DFT results

According to HSE06 hybrid DFT, BaSrZrTiO6 [Pmm2] (-0.8% uniaxial strain along [001]) has a theoretical band gap of 3.8 eV.

At the HSEsol level, SnSi2 [P3m1] shows a theoretical band gap of 0.6 eV.

According to r2SCAN meta-GGA, ZrTiS4 [I-4m2] has a theoretical band gap of 0.0 eV.

At the r2SCANh level, D019 Ti3Ga [No. 194] (+0.75% biaxial strain in the (0001) plane) shows a theoretical band gap of 0.0 eV.

According to HSE06@PBE, ordered Sn0.25Si0.75 [No. 115] has a theoretical band gap of 0.7 eV.

According to GW (G₀W₀@PBE), chalcopyrite lithium gallium telluride has a theoretical band gap of 2.6 eV. When LiGaTe2 (I-42d) is measured, the band gap is 2.41 eV (chalcopyrite, single crystal, 298 K).

At the r2SCAN meta-GGA level, AgAu2Sn [Pmm2] (+2.4% uniaxial strain along [010]) shows a theoretical band gap of 0.0 eV.

At the DFT (PBEsol) level, GaBNAs [No. 156] (on the lattice of GaBNP) shows a theoretical band gap of 0.0 eV.